HfZr$_3$Ni$_4$Ga$_2$Sb$_2$ (#5) was studied in HSE, where its mean distance from Zr to its 10 nearest neighbours equals 2.829 Å and its mean distance from Hf to its 10 nearest neighbours equals 2.822 Å.

Within r²SCAN, HfZrTiPd$_2$Ni$_2$As$_4$ (#6) is found to have a mean distance from Zr to its 10 nearest neighbours of 2.828 Å and a mean distance from Hf to its 10 nearest neighbours of 2.815 Å.